Compound	Space group	Functional	Remark	Result
monoclinic Y₃TbS₆	P2₁/m, monoclinic	HSE06 hybrid DFT	4f levels left out	computed least direct gap 1.95 eV
monoclinic WLa₂BaO₇	P2₁/c, monoclinic	HSE06 hybrid DFT	-	computed least direct gap 4.46 eV; computed band gap with spin-orbit coupling 4.39 eV; computed least direct gap with spin-orbit coupling 4.41 eV
monoclinic KHAs₂O₆	P2₁/c, monoclinic	HSE06 hybrid DFT	-	computed least direct gap 5.14 eV; computed band gap with spin-orbit coupling 5.12 eV
orthorhombic Bi₂MgCaSr	Cmc2₁, orthorhombic	r²SCAN+rVV10	-	computed least direct gap 0.86 eV; computed band gap with spin-orbit coupling 0.09 eV
rhombohedral Np₃PaNa₃S₈	R3̄m, rhombohedral	HSE06 hybrid DFT	-	computed least direct gap 1.47 eV
Mo13O33	P1	HSE06 hybrid DFT	-	computed least direct gap 0.64 eV
monoclinic IrRa₃LiO₆	C2/c, monoclinic	HSE06 hybrid DFT	-	computed least direct gap 1.64 eV
monoclinic PuSmN₂Br	P2₁/m, monoclinic	HSE06 hybrid DFT	4f levels left out	computed least direct gap 1.81 eV
rhombohedral PrHI₂	R3m, rhombohedral	HSE06 hybrid DFT	4f levels left out	computed least direct gap 3.92 eV; computed band gap with spin-orbit coupling 3.49 eV; computed least direct gap with spin-orbit coupling 3.76 eV
orthorhombic K₂CmF₆	Immm, orthorhombic	r2SCAN meta-GGA	-	computed least direct gap 0.63 eV
monoclinic V₂Cu₂CaO₈	P2₁/c, monoclinic	r2SCAN meta-GGA	-	computed least direct gap 1.32 eV
Na2ZnGeBr6	R3	HSE06 hybrid DFT	-	computed least direct gap 4.21 eV; computed band gap with spin-orbit coupling 4.11 eV